First-principles data

formula  functional  remark  bond strength (BDE, 0 K) [eV]
gas-phase dissociation GaMe(NH2)2 → GaMe(NH2) + NH2  CCSD(T)//ωB97X-D3(BJ)  not checked against measurements  3.94